First-principles data

Within DFT (r2SCAN), an In atom (bonded to 5 O; 3.24 Å from the defect) at interstitial H (charge -1; as a hydroxyl; nearest metals Zn at 2.4 Å, In at 2.6 Å, In at 2.6 Å, Zn at 2.8 Å and In at 3.2 Å) in am-InGaZnO4 (remark: not checked against measurements; a learned potential made the glass; it may ionize in a larger cell; metals trap two of the electrons, and in HSE06 such forms are almost never as stable as charge +1; includes a lasting rearrangement of the glass; without the cell's charged background, about 0.2 eV higher per unit of positive charge; with the core hole its sign may differ) is found to have an In 1s binding energy shift in the initial-state approximation, relative to the In mean in the pristine film of -0.33 eV and an initial-state ΔBE(In 1s) vs. the same atom without the defect of -0.20 eV. An In atom (bonded to 5 O; to 6 O without the defect; 3.62 Å from the defect) at an O vacancy holding one H (charge -1; as H on metal; the missing O was bonded to 2 In and 2 Zn; nearest metals In at 2.2 Å, In at 2.2 Å, Zn at 2.5 Å, Zn at 2.9 Å and Zn at 3.0 Å) in amorphous 2:1:2 indium-gallium-zinc oxide was studied in DFT (r2SCAN) (remark: not checked against measurements; a learned potential made the glass; it may ionize in a larger cell; metals trap two of the electrons, and in HSE06 such forms are almost never as stable as charge +1; includes a lasting rearrangement of the glass; without the cell's charged background, about 0.2 eV higher per unit of positive charge; with the core hole its sign may differ), where its In 1s binding energy shift in the initial-state approximation, relative to the In mean in the pristine film equals 0.01 eV and its initial-state ΔBE(In 1s) vs. the same atom without the defect equals 0.01 eV. An In atom (bonded to 5 O; 3.45 Å from the defect) (the higher in shift of 2 such) at an O vacancy holding one H (charge -1; as H on metal; the missing O was bonded to 2 In and 1 Ga; nearest metals In at 2.0 Å, In at 2.0 Å, In at 3.4 Å, In at 3.4 Å and In at 3.5 Å) in indium gallium oxide (amorphous, 3 In per 1 Ga) was studied in DFT (r2SCAN) (remark: not checked against measurements; a learned potential made the glass; metals trap two of the electrons, and in HSE06 such forms are almost never as stable as charge +1; without the cell's charged background, about 0.2 eV higher per unit of positive charge; with the core hole its sign may differ), where its In 1s binding energy shift in the initial-state approximation, relative to the In mean in the pristine film equals -0.09 eV and its initial-state ΔBE(In 1s) vs. the same atom without the defect equals -0.03 eV. Within DFT (r2SCAN), an In atom (bonded to 6 O; 3.75 Å from the defect) at interstitial H (charge -1; as H on metal; nearest metals Zn at 1.8 Å, In at 1.8 Å, Ga at 2.3 Å, Zn at 2.6 Å and In at 3.5 Å) in amorphous 3:1:2 indium-gallium-zinc oxide (remark: not checked against measurements; a learned potential made the glass; usually not the lowest form at this charge; without the cell's charged background, about 0.2 eV higher per unit of positive charge; with the core hole its sign may differ) is found to have an In 1s binding energy shift in the initial-state approximation, relative to the In mean in the pristine film of 0.07 eV and an initial-state ΔBE(In 1s) vs. the same atom without the defect of 0.04 eV. An In atom (bonded to 6 O; to 5 O without the defect; 3.55 Å from the defect) at an O vacancy holding one H (charge +1; as H on metal; the missing O was bonded to 4 In; nearest metals In at 2.1 Å, In at 2.1 Å, In at 2.4 Å, In at 2.5 Å and In at 3.6 Å) in indium zinc oxide (amorphous, 1 In per 1 Zn) was studied in DFT (r2SCAN) (remark: not checked against measurements; a learned potential made the glass; without the cell's charged background, about 0.2 eV higher per unit of positive charge; with the core hole its sign may differ), where its In 1s binding energy shift in the initial-state approximation, relative to the In mean in the pristine film equals 0.24 eV and its initial-state ΔBE(In 1s) vs. the same atom without the defect equals -0.01 eV. An In atom (bonded to 5 O; to 6 O without the defect; 2.54 Å from the defect) at an O vacancy (charge 0; the missing O was bonded to 4 In; nearest metals In at 1.6 Å, In at 1.8 Å, In at 2.2 Å, In at 2.5 Å and In at 3.6 Å) in am-In2O3 was studied in DFT (r2SCAN) (remark: not checked against measurements; a learned potential made the glass; with the core hole its sign may differ), where its In 1s binding energy shift in the initial-state approximation, relative to the In mean in the pristine film equals 0.12 eV and its initial-state ΔBE(In 1s) vs. the same atom without the defect equals 0.15 eV. Within DFT (r2SCAN), an In atom (bonded to 6 O; 3.48 Å from the defect) at an O vacancy holding one H (charge -1; as H on metal; the missing O was bonded to 4 In; nearest metals In at 1.8 Å, In at 2.0 Å, In at 2.6 Å, In at 2.8 Å and In at 3.4 Å) in amorphous 4:1:1 indium-gallium-zinc oxide (remark: not checked against measurements; a learned potential made the glass; it may ionize in a larger cell; metals trap two of the electrons, and in HSE06 such forms are almost never as stable as charge +1; without the cell's charged background, about 0.2 eV higher per unit of positive charge; with the core hole its sign may differ) is found to have an In 1s binding energy shift in the initial-state approximation, relative to the In mean in the pristine film of -0.06 eV and an initial-state ΔBE(In 1s) vs. the same atom without the defect of 0.51 eV. An In atom (bonded to 4 O; to 5 O without the defect; 2.33 Å from the defect) at an O vacancy holding two H (charge +2; as one H on metal and a hydroxyl; the missing O was bonded to 3 In; nearest metals In at 1.8 Å, In at 2.3 Å, In at 2.3 Å, In at 3.2 Å and In at 3.6 Å) in amorphous 10:1:1 indium-gallium-zinc oxide was studied in DFT (r2SCAN) (remark: not checked against measurements; a learned potential made the glass; without the cell's charged background, about 0.2 eV higher per unit of positive charge; with the core hole its sign may differ), where its In 1s binding energy shift in the initial-state approximation, relative to the In mean in the pristine film equals 0.52 eV and its initial-state ΔBE(In 1s) vs. the same atom without the defect equals 0.70 eV. Within DFT (r2SCAN), an In atom (bonded to 6 O; 2.63 Å from the defect) at interstitial H (charge +1; as a hydroxyl; nearest metals In at 2.5 Å, In at 2.6 Å, Ga at 2.6 Å, In at 2.6 Å and In at 2.7 Å) in indium gallium oxide (amorphous, 2 In per 1 Ga) (remark: not checked against measurements; a learned potential made the glass; without the cell's charged background, about 0.2 eV higher per unit of positive charge; with the core hole its sign may differ) is found to have an In 1s binding energy shift in the initial-state approximation, relative to the In mean in the pristine film of 0.39 eV and an initial-state ΔBE(In 1s) vs. the same atom without the defect of 0.36 eV. An In atom (bonded to 6 O; 2.57 Å from the defect) at interstitial H (charge +1; as a hydroxyl; nearest metals Zn at 2.3 Å, Zn at 2.6 Å, In at 2.6 Å, In at 2.6 Å and Ga at 2.8 Å) in amorphous 5:1:3 indium-gallium-zinc oxide was studied in DFT (r2SCAN) (remark: not checked against measurements; a learned potential made the glass; without the cell's charged background, about 0.2 eV higher per unit of positive charge; with the core hole its sign may differ), where its In 1s binding energy shift in the initial-state approximation, relative to the In mean in the pristine film equals -0.08 eV and its initial-state ΔBE(In 1s) vs. the same atom without the defect equals 0.17 eV. An In atom (bonded to 5 O; to 6 O without the defect; 2.47 Å from the defect) at an O vacancy (charge 0; the missing O was bonded to 1 In, 1 Ga and 1 Zn; nearest metals Zn at 1.5 Å, Ga at 1.6 Å, In at 2.5 Å, Ga at 3.1 Å and Ga at 3.1 Å) in amorphous In-Ga-Zn oxide (In:Ga:Zn = 1:3:2) was studied in DFT (r2SCAN) (remark: not checked against measurements; a learned potential made the glass; with the core hole its sign may differ), where its In 1s binding energy shift in the initial-state approximation, relative to the In mean in the pristine film equals 0.42 eV and its initial-state ΔBE(In 1s) vs. the same atom without the defect equals 0.36 eV.